Relaxed structures from a DFT study of Ni(CH3C(O)CHC(CH2)O)(acac) adsorbed on Al-terminated NiAl(100)

They can include metastable forms and reference structures, such as a clean host or a free molecule. Learned potentials proposed many of the starting structures, and made any amorphous part.

A slab (Al72C10H13Ni55O4), relaxed in rev-vdW-DF2 with the first 72 atoms held:
154
Lattice="12.2214 0 0 0 12.2214 0 0 0 27.5" pbc="T T F"
Al 2.037 0 6
Al 6.111 0 6
Al 10.184 0 6
Al 0 2.037 6
Al 4.074 2.037 6
Al 8.148 2.037 6
Al 2.037 4.074 6
Al 6.111 4.074 6
Al 10.184 4.074 6
Al 0 6.111 6
Al 4.074 6.111 6
Al 8.148 6.111 6
Al 2.037 8.148 6
Al 6.111 8.148 6
Al 10.184 8.148 6
Al 0 10.184 6
Al 4.074 10.184 6
Al 8.148 10.184 6
Ni 0 0 7.44
Ni 4.074 0 7.44
Ni 8.148 0 7.44
Ni 2.037 2.037 7.44
Ni 6.111 2.037 7.44
Ni 10.184 2.037 7.44
Ni 0 4.074 7.44
Ni 4.074 4.074 7.44
Ni 8.148 4.074 7.44
Ni 2.037 6.111 7.44
Ni 6.111 6.111 7.44
Ni 10.184 6.111 7.44
Ni 0 8.148 7.44
Ni 4.074 8.148 7.44
Ni 8.148 8.148 7.44
Ni 2.037 10.184 7.44
Ni 6.111 10.184 7.44
Ni 10.184 10.184 7.44
Al 2.037 0 8.881
Al 6.111 0 8.881
Al 10.184 0 8.881
Al 0 2.037 8.881
Al 4.074 2.037 8.881
Al 8.148 2.037 8.881
Al 2.037 4.074 8.881
Al 6.111 4.074 8.881
Al 10.184 4.074 8.881
Al 0 6.111 8.881
Al 4.074 6.111 8.881
Al 8.148 6.111 8.881
Al 2.037 8.148 8.881
Al 6.111 8.148 8.881
Al 10.184 8.148 8.881
Al 0 10.184 8.881
Al 4.074 10.184 8.881
Al 8.148 10.184 8.881
Ni 0 0 10.321
Ni 4.074 0 10.321
Ni 8.148 0 10.321
Ni 2.037 2.037 10.321
Ni 6.111 2.037 10.321
Ni 10.184 2.037 10.321
Ni 0 4.074 10.321
Ni 4.074 4.074 10.321
Ni 8.148 4.074 10.321
Ni 2.037 6.111 10.321
Ni 6.111 6.111 10.321
Ni 10.184 6.111 10.321
Ni 0 8.148 10.321
Ni 4.074 8.148 10.321
Ni 8.148 8.148 10.321
Ni 2.037 10.184 10.321
Ni 6.111 10.184 10.321
Ni 10.184 10.184 10.321
Al 2.051 0.004 11.743
Al 6.093 0.01 11.722
Al 10.192 8.14 11.746
Al 4.075 10.171 11.749
Al 8.147 10.175 11.746
Al 12.213 10.177 11.74
Al 10.184 0.018 11.785
Al 4.054 2.048 11.75
Al 12.218 2.047 11.781
Al 8.172 2.069 11.769
Al 10.193 4.048 11.804
Al 2.032 4.086 11.799
Al 6.127 4.092 11.762
Al 0.025 6.086 11.798
Al 4.062 6.122 11.797
Al 8.131 6.104 11.762
Al 2.047 8.123 11.784
Al 6.088 8.136 11.776
Ni 8.082 0.035 13.112
Ni 6.103 2.046 13.147
Ni 6.142 10.217 13.148
Ni 0.04 0.018 13.194
Ni 4.115 0.028 13.197
Ni 4.113 4.072 13.174
Ni 10.173 6.112 13.157
Ni 8.136 8.129 13.244
Ni 2.014 10.169 13.189
Ni 10.143 10.156 13.17
Ni 2.014 1.99 13.302
Ni 0.003 4.019 13.32
Ni 8.153 4.093 13.296
Ni 6.121 6.107 13.284
Ni 0.054 8.126 13.298
Ni 4.025 8.141 13.316
Ni 10.217 2.012 13.404
Ni 2.024 6.169 13.411
Al 4.162 10.216 14.513
Al 12.127 10.235 14.508
Al 6.114 0.04 14.616
Al 8.087 2.021 14.609
Al 4.099 2.055 14.585
Al 6.105 4.042 14.636
Al 2.088 4.054 14.598
Al 10.21 8.117 14.559
Al 6.1 8.179 14.592
Al 8.062 10.241 14.619
Al 2.145 12.14 14.577
Al 10.046 12.199 14.637
Al 0.028 1.928 14.747
Al 10.171 4.069 14.706
Al 4.096 6.075 14.658
Al 8.169 6.117 14.65
Al 12.196 6.079 14.687
Al 2.042 8.277 14.796
Ni 9.979 10.225 15.879
O 11.583 5.9 16.335
O 9.969 8.162 16.409
O 12.171 10.385 16.357
O 0.259 1.217 16.456
C 10.415 5.086 16.502
C 1.231 10.386 16.709
C 9.169 5.928 16.765
C 1.871 9.091 16.815
C 1.918 11.658 16.814
C 1.404 0.777 16.936
C 9.105 7.313 16.964
H 2.928 11.564 17.227
H 2.176 2.756 17.272
H 8.395 5.382 17.319
H 1.197 8.353 17.277
H 7.594 8.8 17.311
H 2.869 9.096 17.274
H 11.509 3.518 17.529
C 10.638 4.166 17.706
C 2.174 1.764 17.759
C 8.06 7.943 17.828
H 9.765 3.518 17.886
H 3.206 1.449 17.959
H 7.29 7.226 18.139
H 10.831 4.765 18.616
H 1.647 1.885 18.723
H 8.558 8.344 18.728

A slab (Al72C10H13Ni55O4), relaxed in rev-vdW-DF2 with the first 72 atoms held:
154
Lattice="12.2214 0 0 0 12.2214 0 0 0 27.5" pbc="T T F"
Al 2.037 0 6
Al 6.111 0 6
Al 10.184 0 6
Al 0 2.037 6
Al 4.074 2.037 6
Al 8.148 2.037 6
Al 2.037 4.074 6
Al 6.111 4.074 6
Al 10.184 4.074 6
Al 0 6.111 6
Al 4.074 6.111 6
Al 8.148 6.111 6
Al 2.037 8.148 6
Al 6.111 8.148 6
Al 10.184 8.148 6
Al 0 10.184 6
Al 4.074 10.184 6
Al 8.148 10.184 6
Ni 0 0 7.44
Ni 4.074 0 7.44
Ni 8.148 0 7.44
Ni 2.037 2.037 7.44
Ni 6.111 2.037 7.44
Ni 10.184 2.037 7.44
Ni 0 4.074 7.44
Ni 4.074 4.074 7.44
Ni 8.148 4.074 7.44
Ni 2.037 6.111 7.44
Ni 6.111 6.111 7.44
Ni 10.184 6.111 7.44
Ni 0 8.148 7.44
Ni 4.074 8.148 7.44
Ni 8.148 8.148 7.44
Ni 2.037 10.184 7.44
Ni 6.111 10.184 7.44
Ni 10.184 10.184 7.44
Al 2.037 0 8.881
Al 6.111 0 8.881
Al 10.184 0 8.881
Al 0 2.037 8.881
Al 4.074 2.037 8.881
Al 8.148 2.037 8.881
Al 2.037 4.074 8.881
Al 6.111 4.074 8.881
Al 10.184 4.074 8.881
Al 0 6.111 8.881
Al 4.074 6.111 8.881
Al 8.148 6.111 8.881
Al 2.037 8.148 8.881
Al 6.111 8.148 8.881
Al 10.184 8.148 8.881
Al 0 10.184 8.881
Al 4.074 10.184 8.881
Al 8.148 10.184 8.881
Ni 0 0 10.321
Ni 4.074 0 10.321
Ni 8.148 0 10.321
Ni 2.037 2.037 10.321
Ni 6.111 2.037 10.321
Ni 10.184 2.037 10.321
Ni 0 4.074 10.321
Ni 4.074 4.074 10.321
Ni 8.148 4.074 10.321
Ni 2.037 6.111 10.321
Ni 6.111 6.111 10.321
Ni 10.184 6.111 10.321
Ni 0 8.148 10.321
Ni 4.074 8.148 10.321
Ni 8.148 8.148 10.321
Ni 2.037 10.184 10.321
Ni 6.111 10.184 10.321
Ni 10.184 10.184 10.321
Al 4.069 2.051 11.75
Al 2.028 0.007 11.775
Al 10.203 -0.001 11.786
Al 0.014 2.033 11.762
Al 8.147 2.03 11.778
Al 2.046 4.071 11.765
Al 6.103 4.054 11.758
Al 10.176 4.089 11.761
Al 4.051 6.115 11.768
Al 8.15 6.117 11.763
Al 12.21 6.128 11.755
Al 6.106 8.146 11.782
Al 10.178 8.146 11.768
Al 2.028 8.153 11.783
Al 0.007 10.188 11.779
Al 4.084 10.165 11.767
Al 8.146 10.179 11.78
Al 6.138 12.207 11.768
Ni 12.215 4.104 13.102
Ni 6.067 6.072 13.126
Ni 4.097 0.011 13.155
Ni 6.046 2.016 13.239
Ni 10.222 2.063 13.243
Ni 8.169 4.084 13.205
Ni 2.03 6.102 13.226
Ni 12.146 8.11 13.244
Ni 2.098 10.221 13.218
Ni 0.005 0.046 13.315
Ni 2.091 2.031 13.268
Ni 4.041 4.06 13.296
Ni 10.159 6.135 13.322
Ni 4.041 8.148 13.349
Ni 8.204 8.147 13.272
Ni 6.074 10.148 13.307
Ni 10.187 10.164 13.277
Ni 8.208 12.203 13.264
Al 8.132 2.096 14.577
Al 0.037 2.151 14.591
Al 1.981 4.081 14.635
Al 6.112 4.079 14.582
Al 10.216 4.084 14.63
Al 0.014 6.057 14.613
Al 4.074 6.095 14.633
Al 8.054 6.08 14.587
Al 6.13 8.063 14.602
Al 1.951 8.156 14.598
Al 0.048 10.168 14.557
Al 8.115 10.15 14.622
Al 6.098 12.19 14.609
Al 2.03 0.005 14.679
Al 10.268 0.036 14.697
Al 4.073 2.011 14.666
Al 10.21 8.136 14.736
Al 4.063 10.19 14.684
Ni 8.166 0.155 15.847
O 3.874 10.851 16.31
O 8.545 10.284 16.425
O 6.098 0.231 16.478
C 3.046 12.005 16.473
O 10.214 0.383 16.551
C 3.874 1.059 16.727
C 9.852 8.334 16.8
H 8.939 7.727 16.909
C 5.253 1.092 17.01
C 9.625 9.745 16.992
H 3.309 1.82 17.28
H 6.727 2.599 17.401
H 10.688 7.935 17.386
H 1.505 10.9 17.52
C 10.562 11.955 17.649
C 2.157 11.771 17.694
C 10.485 10.573 17.757
H 1.523 0.425 17.897
C 5.865 2.124 17.901
H 5.145 2.891 18.211
H 11.754 1.366 18.365
H 11.053 10.091 18.555
H 2.778 11.565 18.586
C 11.056 0.61 18.754
H 6.252 1.613 18.799
H 10.2 1.159 19.182
H 11.53 0.031 19.556

A slab (Al72C10H13Ni55O4, net moment 0.5 μB), relaxed in rev-vdW-DF2 with the first 72 atoms held:
154
Lattice="12.2214 0 0 0 12.2214 0 0 0 27.5" pbc="T T F"
Al 2.037 0 6
Al 6.111 0 6
Al 10.184 0 6
Al 0 2.037 6
Al 4.074 2.037 6
Al 8.148 2.037 6
Al 2.037 4.074 6
Al 6.111 4.074 6
Al 10.184 4.074 6
Al 0 6.111 6
Al 4.074 6.111 6
Al 8.148 6.111 6
Al 2.037 8.148 6
Al 6.111 8.148 6
Al 10.184 8.148 6
Al 0 10.184 6
Al 4.074 10.184 6
Al 8.148 10.184 6
Ni 0 0 7.44
Ni 4.074 0 7.44
Ni 8.148 0 7.44
Ni 2.037 2.037 7.44
Ni 6.111 2.037 7.44
Ni 10.184 2.037 7.44
Ni 0 4.074 7.44
Ni 4.074 4.074 7.44
Ni 8.148 4.074 7.44
Ni 2.037 6.111 7.44
Ni 6.111 6.111 7.44
Ni 10.184 6.111 7.44
Ni 0 8.148 7.44
Ni 4.074 8.148 7.44
Ni 8.148 8.148 7.44
Ni 2.037 10.184 7.44
Ni 6.111 10.184 7.44
Ni 10.184 10.184 7.44
Al 2.037 0 8.881
Al 6.111 0 8.881
Al 10.184 0 8.881
Al 0 2.037 8.881
Al 4.074 2.037 8.881
Al 8.148 2.037 8.881
Al 2.037 4.074 8.881
Al 6.111 4.074 8.881
Al 10.184 4.074 8.881
Al 0 6.111 8.881
Al 4.074 6.111 8.881
Al 8.148 6.111 8.881
Al 2.037 8.148 8.881
Al 6.111 8.148 8.881
Al 10.184 8.148 8.881
Al 0 10.184 8.881
Al 4.074 10.184 8.881
Al 8.148 10.184 8.881
Ni 0 0 10.321
Ni 4.074 0 10.321
Ni 8.148 0 10.321
Ni 2.037 2.037 10.321
Ni 6.111 2.037 10.321
Ni 10.184 2.037 10.321
Ni 0 4.074 10.321
Ni 4.074 4.074 10.321
Ni 8.148 4.074 10.321
Ni 2.037 6.111 10.321
Ni 6.111 6.111 10.321
Ni 10.184 6.111 10.321
Ni 0 8.148 10.321
Ni 4.074 8.148 10.321
Ni 8.148 8.148 10.321
Ni 2.037 10.184 10.321
Ni 6.111 10.184 10.321
Ni 10.184 10.184 10.321
Al 10.178 0.009 11.734
Al 10.222 4.101 11.719
Al 2.036 0.003 11.781
Al 0.005 2.036 11.795
Al 4.055 2.035 11.785
Al 8.12 2.018 11.751
Al 2.054 4.054 11.773
Al 6.089 4.057 11.751
Al 0 6.119 11.778
Al 4.105 6.098 11.774
Al 8.14 6.14 11.766
Al 6.11 8.149 11.797
Al 10.179 8.142 11.758
Al 2.031 8.169 11.765
Al 0.03 10.205 11.773
Al 4.074 10.166 11.785
Al 8.124 10.187 11.786
Al 6.106 12.195 11.781
Ni 8.178 4.077 13.038
Ni 2.069 6.12 13.112
Ni 10.199 10.152 13.11
Ni 4.064 12.193 13.142
Ni 10.107 2.096 13.171
Ni 10.156 6.17 13.245
Ni 4.047 8.142 13.225
Ni 0.068 0.028 13.296
Ni 8.094 0.055 13.293
Ni 6.118 2.01 13.25
Ni 4.079 4.025 13.315
Ni 0.052 4.053 13.275
Ni 6.163 6.04 13.274
Ni 8.143 8.148 13.311
Ni 12.203 8.208 13.259
Ni 1.993 2.063 13.354
Ni 2.012 10.163 13.355
Ni 6.144 10.171 13.384
Al 10.22 0.016 14.405
Al 10.207 4.145 14.46
Al 2.09 0.004 14.639
Al 4.072 1.954 14.636
Al 6.118 4.042 14.562
Al 2.052 4.16 14.633
Al 0.048 6.142 14.591
Al 4.074 6.116 14.618
Al 2.028 8.073 14.612
Al 6.088 8.074 14.62
Al 4.068 10.183 14.641
Al 8.22 10.208 14.642
Al 6.054 0.019 14.67
Al 8.153 6.035 14.723
Al 10.174 8.126 14.69
Al 12.153 10.225 14.7
Al 8.102 2.116 14.803
Al 12.135 2.058 14.751
O 7.279 3.536 15.894
O 8.965 10.153 16.302
O 9.12 1.752 16.418
C 8.173 4.621 16.391
C 9.59 4.081 16.519
C 10.044 9.144 16.502
Ni 9.244 12.029 16.467
C 10.02 2.73 16.659
C 11.43 9.781 16.669
C 11.429 2.367 16.75
H 12.159 8.981 16.887
H 10.286 4.807 16.957
H 12.042 3.173 17.177
H 11.568 1.421 17.284
H 6.595 5.522 17.582
H 8.635 7.932 17.607
C 11.619 10.89 17.577
C 7.597 5.082 17.719
C 9.637 8.365 17.744
H 1.516 10.447 17.804
O 10.741 11.77 17.805
H 10.349 7.547 17.938
H 8.243 5.845 18.176
C 0.723 11.039 18.282
H 1.02 12.097 18.326
H 7.513 4.232 18.419
H 9.604 9.021 18.634
H 0.606 10.686 19.321

A slab (Al72C10H13Ni55O4), relaxed in rev-vdW-DF2 with the first 72 atoms held:
154
Lattice="12.2214 0 0 0 12.2214 0 0 0 27.5" pbc="T T F"
Al 2.037 0 6
Al 6.111 0 6
Al 10.184 0 6
Al 0 2.037 6
Al 4.074 2.037 6
Al 8.148 2.037 6
Al 2.037 4.074 6
Al 6.111 4.074 6
Al 10.184 4.074 6
Al 0 6.111 6
Al 4.074 6.111 6
Al 8.148 6.111 6
Al 2.037 8.148 6
Al 6.111 8.148 6
Al 10.184 8.148 6
Al 0 10.184 6
Al 4.074 10.184 6
Al 8.148 10.184 6
Ni 0 0 7.44
Ni 4.074 0 7.44
Ni 8.148 0 7.44
Ni 2.037 2.037 7.44
Ni 6.111 2.037 7.44
Ni 10.184 2.037 7.44
Ni 0 4.074 7.44
Ni 4.074 4.074 7.44
Ni 8.148 4.074 7.44
Ni 2.037 6.111 7.44
Ni 6.111 6.111 7.44
Ni 10.184 6.111 7.44
Ni 0 8.148 7.44
Ni 4.074 8.148 7.44
Ni 8.148 8.148 7.44
Ni 2.037 10.184 7.44
Ni 6.111 10.184 7.44
Ni 10.184 10.184 7.44
Al 2.037 0 8.881
Al 6.111 0 8.881
Al 10.184 0 8.881
Al 0 2.037 8.881
Al 4.074 2.037 8.881
Al 8.148 2.037 8.881
Al 2.037 4.074 8.881
Al 6.111 4.074 8.881
Al 10.184 4.074 8.881
Al 0 6.111 8.881
Al 4.074 6.111 8.881
Al 8.148 6.111 8.881
Al 2.037 8.148 8.881
Al 6.111 8.148 8.881
Al 10.184 8.148 8.881
Al 0 10.184 8.881
Al 4.074 10.184 8.881
Al 8.148 10.184 8.881
Ni 0 0 10.321
Ni 4.074 0 10.321
Ni 8.148 0 10.321
Ni 2.037 2.037 10.321
Ni 6.111 2.037 10.321
Ni 10.184 2.037 10.321
Ni 0 4.074 10.321
Ni 4.074 4.074 10.321
Ni 8.148 4.074 10.321
Ni 2.037 6.111 10.321
Ni 6.111 6.111 10.321
Ni 10.184 6.111 10.321
Ni 0 8.148 10.321
Ni 4.074 8.148 10.321
Ni 8.148 8.148 10.321
Ni 2.037 10.184 10.321
Ni 6.111 10.184 10.321
Ni 10.184 10.184 10.321
Al 4.093 2.04 11.742
Al 2.008 12.197 11.723
Al 6.134 0.001 11.758
Al 10.177 0.019 11.779
Al 8.176 2.042 11.79
Al 12.214 2.052 11.795
Al 2.029 4.086 11.754
Al 6.109 4.077 11.775
Al 10.176 4.065 11.8
Al 4.069 6.113 11.774
Al 8.177 6.108 11.756
Al 12.203 6.095 11.79
Al 10.208 8.123 11.752
Al 2.037 8.154 11.775
Al 6.09 8.168 11.774
Al 0.005 10.177 11.782
Al 4.079 10.161 11.778
Al 8.116 10.208 11.767
Ni 4.055 0.014 13.061
Ni 8.161 8.157 13.12
Ni 10.152 10.159 13.114
Ni 2.09 1.998 13.171
Ni 6.115 2.034 13.23
Ni 4.098 3.96 13.235
Ni 8.093 4.111 13.222
Ni 6.164 6.133 13.177
Ni 8.158 0.028 13.31
Ni 12.203 0.047 13.268
Ni 10.192 6.12 13.332
Ni 1.988 6.204 13.253
Ni 0 8.104 13.33
Ni 2.062 10.133 13.262
Ni 6.058 10.218 13.319
Ni 10.243 2.006 13.37
Ni 12.162 4.045 13.353
Ni 4.087 8.189 13.388
Al 2.038 4.09 14.451
Al 4.132 6.101 14.49
Al 2.027 12.17 14.467
Al 6.125 0.015 14.582
Al 8.135 2.091 14.621
Al 10.101 4.062 14.631
Al 8.127 6.148 14.646
Al 6.197 8.157 14.617
Al 10.121 8.204 14.58
Al 8.16 10.157 14.622
Al 12.175 10.186 14.585
Al 10.19 12.132 14.642
Al 6.084 4.078 14.721
Al 12.214 6.06 14.698
Al 2.044 8.169 14.728
Al 4.057 10.275 14.737
Al 4.184 1.935 14.833
Al 0.099 2.028 14.78
O 4.971 0.484 15.938
Ni 3.905 4.291 15.886
O 3.151 2.299 16.393
C 4.032 11.648 16.407
C 2.616 -0.001 16.519
O 0.056 6.299 16.524
C 2.24 1.371 16.663
C 0.85 1.811 16.783
H 1.905 11.514 16.967
O 2.834 5.401 17.089
C 0.574 7.34 17.1
C 1.969 7.645 17.061
H 0.784 2.811 17.236
C 3.019 6.652 17.239
H 10.968 8.45 17.228
H 0.201 1.09 17.297
H 4.615 8.132 17.375
H 2.222 8.606 17.523
H 5.134 6.427 17.59
H 5.559 10.7 17.63
C 4.561 11.153 17.744
C 4.333 7.152 17.787
C 11.846 8.205 17.859
H 0.086 9.13 18.228
H 3.886 10.391 18.166
H 4.635 11.985 18.468
H 11.46 7.625 18.715
H 4.23 7.268 18.882

A slab (Al72C10H13Ni55O4), relaxed in rev-vdW-DF2 with the first 72 atoms held:
154
Lattice="12.2214 0 0 0 12.2214 0 0 0 27.5" pbc="T T F"
Al 2.037 0 6
Al 6.111 0 6
Al 10.184 0 6
Al 0 2.037 6
Al 4.074 2.037 6
Al 8.148 2.037 6
Al 2.037 4.074 6
Al 6.111 4.074 6
Al 10.184 4.074 6
Al 0 6.111 6
Al 4.074 6.111 6
Al 8.148 6.111 6
Al 2.037 8.148 6
Al 6.111 8.148 6
Al 10.184 8.148 6
Al 0 10.184 6
Al 4.074 10.184 6
Al 8.148 10.184 6
Ni 0 0 7.44
Ni 4.074 0 7.44
Ni 8.148 0 7.44
Ni 2.037 2.037 7.44
Ni 6.111 2.037 7.44
Ni 10.184 2.037 7.44
Ni 0 4.074 7.44
Ni 4.074 4.074 7.44
Ni 8.148 4.074 7.44
Ni 2.037 6.111 7.44
Ni 6.111 6.111 7.44
Ni 10.184 6.111 7.44
Ni 0 8.148 7.44
Ni 4.074 8.148 7.44
Ni 8.148 8.148 7.44
Ni 2.037 10.184 7.44
Ni 6.111 10.184 7.44
Ni 10.184 10.184 7.44
Al 2.037 0 8.881
Al 6.111 0 8.881
Al 10.184 0 8.881
Al 0 2.037 8.881
Al 4.074 2.037 8.881
Al 8.148 2.037 8.881
Al 2.037 4.074 8.881
Al 6.111 4.074 8.881
Al 10.184 4.074 8.881
Al 0 6.111 8.881
Al 4.074 6.111 8.881
Al 8.148 6.111 8.881
Al 2.037 8.148 8.881
Al 6.111 8.148 8.881
Al 10.184 8.148 8.881
Al 0 10.184 8.881
Al 4.074 10.184 8.881
Al 8.148 10.184 8.881
Ni 0 0 10.321
Ni 4.074 0 10.321
Ni 8.148 0 10.321
Ni 2.037 2.037 10.321
Ni 6.111 2.037 10.321
Ni 10.184 2.037 10.321
Ni 0 4.074 10.321
Ni 4.074 4.074 10.321
Ni 8.148 4.074 10.321
Ni 2.037 6.111 10.321
Ni 6.111 6.111 10.321
Ni 10.184 6.111 10.321
Ni 0 8.148 10.321
Ni 4.074 8.148 10.321
Ni 8.148 8.148 10.321
Ni 2.037 10.184 10.321
Ni 6.111 10.184 10.321
Ni 10.184 10.184 10.321
Al 0.004 2.052 11.745
Al 8.13 6.126 11.748
Al 12.204 10.149 11.724
Al 2.066 0.013 11.764
Al 6.11 0.028 11.783
Al 10.164 0.005 11.773
Al 4.088 2.033 11.795
Al 8.16 2.031 11.774
Al 10.202 4.043 11.757
Al 2.046 4.099 11.782
Al 6.111 4.08 11.765
Al 0.014 6.1 11.765
Al 4.064 6.102 11.787
Al 2.034 8.139 11.784
Al 6.085 8.134 11.778
Al 10.181 8.146 11.769
Al 4.073 10.184 11.763
Al 8.15 10.191 11.753
Ni 10.169 6.063 13.118
Ni 6.143 10.208 13.13
Ni 0.025 12.186 13.051
Ni 2.024 2.047 13.206
Ni 4.109 4.044 13.247
Ni 8.17 4.109 13.155
Ni 8.104 8.161 13.235
Ni 2.018 10.214 13.199
Ni 10.116 10.202 13.241
Ni 8.139 0.005 13.328
Ni 10.234 1.997 13.28
Ni 6.153 2.062 13.264
Ni 0.009 4.085 13.278
Ni 6.124 6.098 13.285
Ni 1.998 6.156 13.337
Ni 0.029 8.102 13.268
Ni 4.021 8.15 13.274
Ni 4.047 12.192 13.273
Al 12.142 10.158 14.458
Al 0.01 2.056 14.565
Al 8.201 2.109 14.595
Al 2.07 4.073 14.61
Al 6.16 4.077 14.635
Al 10.16 4.085 14.622
Al 4.062 6.098 14.596
Al 8.195 6.109 14.601
Al 12.137 6.097 14.635
Al 6.103 8.123 14.65
Al 10.156 8.089 14.568
Al 4.124 10.145 14.599
Al 6.136 0.055 14.686
Al 4.049 2.05 14.693
Al 8.127 10.152 14.673
Al 10.237 12.205 14.705
Al 1.897 0.095 14.817
Al 2.004 8.217 14.773
Ni 4.068 0.039 15.856
O 0.456 0.888 15.91
O 4.818 10.024 16.262
C 5.955 9.153 16.429
O 2.24 11.255 16.379
C 11.607 12.182 16.378
O 6.584 0.015 16.524
C 12.156 10.759 16.503
C 7.306 9.97 16.633
C 1.299 10.361 16.651
C 1.722 8.963 16.767
H 11.431 10.063 16.946
H 2.712 8.896 17.237
C 7.173 11.293 17.173
H 0.982 8.319 17.26
H 7.971 9.356 17.258
H 4.801 7.703 17.55
H 10.662 1.503 17.585
C 11.121 0.508 17.709
C 5.703 8.323 17.685
H 6.547 7.645 17.89
H 10.367 12.057 18.142
H 11.959 0.595 18.423
C 7.668 11.661 18.536
H 8.003 0.485 18.573
H 5.541 8.97 18.568
H 8.456 10.982 18.883
H 6.815 11.557 19.233

A slab (Al72C10H13Ni55O4), relaxed in rev-vdW-DF2 with the first 72 atoms held:
154
Lattice="12.2214 0 0 0 12.2214 0 0 0 27.5" pbc="T T F"
Al 2.037 0 6
Al 6.111 0 6
Al 10.184 0 6
Al 0 2.037 6
Al 4.074 2.037 6
Al 8.148 2.037 6
Al 2.037 4.074 6
Al 6.111 4.074 6
Al 10.184 4.074 6
Al 0 6.111 6
Al 4.074 6.111 6
Al 8.148 6.111 6
Al 2.037 8.148 6
Al 6.111 8.148 6
Al 10.184 8.148 6
Al 0 10.184 6
Al 4.074 10.184 6
Al 8.148 10.184 6
Ni 0 0 7.44
Ni 4.074 0 7.44
Ni 8.148 0 7.44
Ni 2.037 2.037 7.44
Ni 6.111 2.037 7.44
Ni 10.184 2.037 7.44
Ni 0 4.074 7.44
Ni 4.074 4.074 7.44
Ni 8.148 4.074 7.44
Ni 2.037 6.111 7.44
Ni 6.111 6.111 7.44
Ni 10.184 6.111 7.44
Ni 0 8.148 7.44
Ni 4.074 8.148 7.44
Ni 8.148 8.148 7.44
Ni 2.037 10.184 7.44
Ni 6.111 10.184 7.44
Ni 10.184 10.184 7.44
Al 2.037 0 8.881
Al 6.111 0 8.881
Al 10.184 0 8.881
Al 0 2.037 8.881
Al 4.074 2.037 8.881
Al 8.148 2.037 8.881
Al 2.037 4.074 8.881
Al 6.111 4.074 8.881
Al 10.184 4.074 8.881
Al 0 6.111 8.881
Al 4.074 6.111 8.881
Al 8.148 6.111 8.881
Al 2.037 8.148 8.881
Al 6.111 8.148 8.881
Al 10.184 8.148 8.881
Al 0 10.184 8.881
Al 4.074 10.184 8.881
Al 8.148 10.184 8.881
Ni 0 0 10.321
Ni 4.074 0 10.321
Ni 8.148 0 10.321
Ni 2.037 2.037 10.321
Ni 6.111 2.037 10.321
Ni 10.184 2.037 10.321
Ni 0 4.074 10.321
Ni 4.074 4.074 10.321
Ni 8.148 4.074 10.321
Ni 2.037 6.111 10.321
Ni 6.111 6.111 10.321
Ni 10.184 6.111 10.321
Ni 0 8.148 10.321
Ni 4.074 8.148 10.321
Ni 8.148 8.148 10.321
Ni 2.037 10.184 10.321
Ni 6.111 10.184 10.321
Ni 10.184 10.184 10.321
Al 6.111 4.084 11.729
Al 10.22 4.051 11.73
Al 4.059 10.193 11.749
Al 2.038 12.199 11.741
Al 4.091 2.034 11.762
Al 8.169 2.016 11.754
Al 12.215 2.043 11.767
Al 2.034 4.084 11.782
Al 0.029 6.113 11.793
Al 4.038 6.103 11.756
Al 8.146 6.138 11.753
Al 2.002 8.139 11.791
Al 6.104 8.189 11.751
Al 10.172 8.166 11.789
Al 8.149 10.206 11.811
Al 12.208 10.152 11.803
Al 6.129 12.217 11.774
Al 10.169 12.2 11.785
Ni 8.199 4.081 13.096
Ni 10.196 6.079 13.13
Ni 6.068 6.189 13.105
Ni -0.001 12.22 13.141
Ni 4.051 0.001 13.23
Ni 2.045 2.008 13.154
Ni 6.179 2.051 13.207
Ni 4.097 4.061 13.246
Ni 4.058 8.147 13.178
Ni 10.177 2.018 13.286
Ni 12.216 4.072 13.296
Ni 8.059 8.141 13.317
Ni 2.06 10.158 13.29
Ni 6.046 10.185 13.258
Ni 8.196 0.083 13.36
Ni 2.061 6.114 13.379
Ni 12.172 8.1 13.381
Ni 10.164 10.155 13.363
Al 6.176 4.056 14.473
Al 1.987 0.027 14.557
Al 6.111 0.044 14.573
Al 0.023 2.007 14.623
Al 4.102 2.018 14.611
Al 2.057 3.982 14.61
Al 10.17 4.073 14.55
Al 4.127 6.025 14.631
Al 8.086 6.085 14.646
Al 10.088 8.057 14.631
Al 0.025 10.187 14.639
Al 8.07 10.213 14.63
Al 4.083 10.266 14.617
Al 8.165 2.119 14.714
Al 0.034 6.068 14.714
Al 2.111 8.144 14.665
Al 5.998 8.179 14.719
Al 10.266 12.219 14.652
O 9.437 6.852 16.078
O 7.986 2.81 16.343
Ni 6.643 5.297 16.302
O 4.871 6.186 16.308
O 3.85 10.394 16.417
C 4.996 7.647 16.527
C 9.655 4.53 16.597
C 10.195 5.851 16.575
C 11.601 6.129 16.739
C 8.17 4.156 16.783
C 3.58 8.09 16.852
C 3.199 9.41 17.018
H 11.808 7.158 17.061
H 10.302 3.826 17.15
H 12.145 5.384 17.331
H 3.022 7.345 17.437
H 1.393 10.517 17.373
H 6.894 7.484 17.594
C 5.871 7.871 17.762
C 2.074 9.833 17.909
H 5.959 8.948 17.972
C 7.822 4.2 18.282
H 1.511 8.978 18.304
H 6.779 3.893 18.465
H 7.987 5.204 18.706
H 5.445 7.368 18.65
H 8.469 3.487 18.828
H 2.497 10.401 18.754
